BEEF-vdW run on Na2BrI (R-3m, rhombohedral) finished: volume = 31.0 Å³/atom
r²SCAN+rVV10 run on RbInO2 (R-3m, rhombohedral) finished: volume = 15.4 Å³/atom